{"compound": "Sr3Te2S", "space_group": "I4/mmm", "method": "r2SCAN+rVV10", "effective mass of electrons in the (001) plane [m_e]": 0.31, "electron effective mass along c [m_e]": 0.69}